The point defect Fe_Si in zinc-blende Si0.5Ge0.5 (ordered compound, not a random alloy, M_tot(q = 0) = 4 μB, M_tot(q = -1) = 5 μB) was studied in r2SCAN (remark: the spin is unsure; depends on the cell's size; this method missed its lab check), where its acceptor ionization energy (0/-1) equals 0.18 eV and its (0/-1) charge transition level below the CBM equals 0.59 eV. Within r2SCAN, the point defect Li_Ga in hexagonal GaN (spin state with total moment 3 μB for defect charge +1 and 2 μB for defect charge 0) (remark: the same atoms are lower as another defect; the spin is unsure; one charge would lose its carrier to a band; this method missed its lab check) is found to have a (+1/0) charge transition level above the VBM of -0.11 eV and a donor ionization energy (+1/0) of 2.48 eV. The point defect Cr_Mo in rhombohedral MoS2 was studied in DD-RSH-CAM (remark: less sure for a partly filled d or f shell; this method missed its lab check), where its acceptor ionization energy (0/-1) equals 0.68 eV and its (0/-1) charge transition level below the CBM equals 0.70 eV. (N_Te–V_Te) pair, both in one Te plane, in free-standing trigonal-prismatic (2H) monolayer MoTe2 was studied in r²SCAN+rVV10 (remark: such values missed their lab check), where its (-1/-2) charge transition level above the VBM equals 1.63 eV, its (-1/-2) charge transition level below the CBM equals -0.46 eV and its ε(-1/-2) vs. vacuum equals -3.45 eV. Interstitial Li in WO3 [P21/c] was studied in HSE06 (remark: a lower state may be missing; a less sure level; the host's gap is unsure; this method missed its lab check), where its (+1/0) charge transition level above the VBM equals 3.01 eV and its donor ionization energy (+1/0) equals 0.10 eV. The point defect Na_Zn in zinc-blende ZnTe was studied in r²SCAN+rVV10 with HSE06 band edges + a hydrogenic model with r²SCAN's band mass (remark: spin-orbit coupling matters here, and is left out; this method missed its lab check), where its acceptor ionization energy (0/-1) equals 0.07 eV and its (0/-1) charge transition level below the CBM equals 2.25 eV. Experiment gives ZnTe (F-43m) a defect level above the valence band of 62.8 meV (for Na, acceptor). Ru on Ga's site in zinc-blende GaAs [F-43m] (net spin 1 μB at charge 0 and 2 μB at charge -1) was studied in HSE06 (remark: the spin is unsure), where its acceptor ionization energy (0/-1) equals 1.06 eV and its (0/-1) charge transition level below the CBM equals 0.29 eV. Within DD-RSH-CAM, the point defect Sn_Ti in rutile TiO2 [P42/mnm] (remark: not converged with the cell's size; a charge may not be stable) is found to have a (+2/+1) charge transition level above the VBM of 0.15 eV and a (+2/+1) charge transition level below the CBM of 3.93 eV. Within DD-RSH-CAM, the point defect Cr_Mg in MgAl2O4 spinel (remark: less sure for a partly filled d or f shell; the host's gap may be too wide; this method missed its lab check) is found to have a (+2/+1) charge transition level above the VBM of 2.81 eV, a (+2/+1) charge transition level below the CBM of 6.43 eV, a (+1/0) charge transition level above the VBM of 4.78 eV, a donor ionization energy (+1/0) of 4.45 eV, an acceptor ionization energy (0/-1) of 7.97 eV and a (0/-1) charge transition level below the CBM of 1.27 eV. Mo on As's site in As2Se3 [C2/m] (on the 4i site with 6 Se neighbours at a mean 2.68 Å) was studied in DD-RSH-CAM (remark: less sure for a partly filled d or f shell; this method missed its lab check), where its (+1/0) charge transition level above the VBM equals 0.16 eV and its donor ionization energy (+1/0) equals 0.77 eV. The point defect Ni_Si in diamond cubic Si (spin state with total moment 0 μB for defect charge 0 and 1 μB for defect charge -1) was studied in HSE06 (remark: the spin is unsure), where its acceptor ionization energy (0/-1) equals 0.61 eV and its (0/-1) charge transition level below the CBM equals 0.53 eV. Measurements on Si (Fd-3m) find a defect level above the valence band of 0.76 eV (for Ni, acceptor, upper of two levels) and a defect level below the conduction band of 0.43 eV (for Ni, acceptor). a vacancy of S beside a vacancy of S in the same plane in free-standing monolayer 1T-PtS2 was studied in r²SCAN+rVV10+SOC (remark: such values missed their lab check), where its (-1/-2) charge transition level above the VBM equals 2.61 eV, its (-1/-2) charge transition level below the CBM equals -0.59 eV and its ε(-1/-2) vs. vacuum equals -3.99 eV. The point defect C_B in cubic BAs was studied in HSE06 (remark: this method missed its lab check), where its (+1/0) charge transition level above the VBM equals 1.55 eV and its donor ionization energy (+1/0) equals 0.28 eV. Within r²SCAN with HSE06 band edges, the point defect Co_Sc in monoclinic ordered Sc0.125Al0.875N [Cm] (alloy with ordered site occupancies) (remark: less sure for a partly filled d or f shell; the host's gap may be too narrow; this method missed its lab check) is found to have a (+2/+1) charge transition level above the VBM of 0.91 eV, a (+2/+1) charge transition level below the CBM of 4.43 eV, a (+1/0) charge transition level above the VBM of 1.40 eV, a donor ionization energy (+1/0) of 3.94 eV, an acceptor ionization energy (0/-1) of 2.69 eV and a (0/-1) charge transition level below the CBM of 2.65 eV. P on O's site in monoclinic HfO2 [P21/c] (on the 4e site with 3 Hf + 1 O neighbours at a mean 2.19 Å) was studied in r²SCAN with HSE06 band edges (remark: the host's gap may be too narrow; this method missed its lab check), where its (+3/+1) charge transition level above the VBM equals 2.76 eV, its (+3/+1) charge transition level below the CBM equals 2.92 eV, its (+1/-1) charge transition level above the VBM equals 3.38 eV and its (+1/-1) charge transition level below the CBM equals 2.31 eV. The point defect Fe_i in α-Si3N4 was studied in G0W0@r²SCAN + r²SCAN relaxation energies (remark: a lower state may be missing; less sure for a partly filled d or f shell; an unsure finite-size correction; the carriers may be the host's own; a charge may not be stable; the host's gap may be too narrow; not converged with the cell's size; not checked against measurements), where its (-3/-4) charge transition level above the VBM equals 6.02 eV.